First-principles data

[r2SCAN+rVV10] silver copper selenide AgCu2Se2 [P-3m1, trigonal]: average Bader volume per Ag atom = 17.5 Å³, average Bader volume per Cu atom = 13.2 Å³, average Bader volume per Se atom = 26.9 Å³
[r2SCAN+U+rVV10] Cr2O2ClF [Pmm2, orthorhombic]: average Bader volume per Cr atom = 8.1 Å³, average Bader volume per O atom = 11.8 Å³, average Bader volume per Cl atom = 25.8 Å³, average Bader volume per F atom = 14.3 Å³